Computed values

ordered InAs0.75Sb0.25 [I-42m], neutral antimony vacancy (V_Sb), 32 atoms per supercell, pure elements as reference / DFT-PBEsol / formation energy 2.3 eV
CTa2, slab cut parallel to the (11-20) plane, roughly 8 Å in thickness, outermost Ta sites occupied by Cr / DFT-PBEsol / mean nearest-neighbor separation 2.037 Å / geometric thickness (center to center of the outermost atoms) 5.976 Å / distance from a substituent to the closest unsubstituted atom of the slab 1.934 Å